{"formula": "first transition state in the aqueous cleavage of the Si-C bond of Si(OH)3-CH2Si(OH)3 (a cluster model of SiC or SiCO) by HF2⁻", "case": "3 further explicit waters, etchant at 1 mol/L, associative path; at this point: Si-F forms", "xc": "B3LYP-D4/C-PCM", "d(Si–C) for the bond to the leaving group [angstrom]": 1.860, "magnitude of the imaginary wavenumber [cm^-1]": 166, "interatomic distance r(Si-F) for the developing bond [angstrom]": 2.272, "angle between the forming bond and the leaving-group bond [degrees]": 86}
{"formula": "second transition state in the aqueous cleavage of the Si-C bond of SiF3-CH3 (a cluster model of a low-k organosilicate) by water", "case": "1 further explicit water, in pure water, associative path; at this point: Si-C breaks and 2 H transfers", "xc": "B3LYP-D4/C-PCM", "d(Si–C) for the bond to the leaving group [angstrom]": 2.012, "magnitude of the imaginary wavenumber [cm^-1]": 1224}